Computed values

Task: estimate the r2SCAN+rVV10 result for an SnS-type monolayer of Pb2SeTe (Pb and Se above, Pb and Te below) (relaxed from a polar start) (remark: not checked against measurements).
Answer: mean effective charge of a metal cation over its polar off-centre shift 4.7 e

Task: estimate the LDA result for an SnS-type monolayer of SnSiS2 (Si and S above, Sn and S below) (relaxed from a polar start) (remark: not checked against measurements; another form is lower than the polar one).
Answer: mean effective charge of a metal cation over its polar off-centre shift 4.5 e